Computed values

r2SCAN predicts that Co6IrTi5 [Cmmm] has a volume of 12.6 A^3/atom.

BEEF-vdW gives ordered Ge0.5Si0.5O2 [I41md] (ε_biax = -3% in the (001) plane) a volume of 8.5 A^3/atom.

r2SCAN predicts that GaRhV6 [Pm-3] has a volume of 13.4 A^3/atom.

PBEsol gives AgCu2Ru3 [P3m1] a volume of 13.4 A^3/atom.

SevenNet-l3i5 (machine-learned potential) predicts that Co4Ni4Pt [I4/mmm] (+2.4% axial strain in the [100] direction) has a volume of 11.5 A^3/atom.

PET-OMat-S (machine-learned potential) gives cubic double perovskite lead indium niobate a volume of 14.3 A^3/atom.

r2SCAN+rVV10 gives Br4CdGe [C2/m] a volume of 29.1 A^3/atom.

MACE-MPA-0 (machine-learned potential) gives Ir2O7Sb2 [Fd-3m] a volume of 12.6 A^3/atom.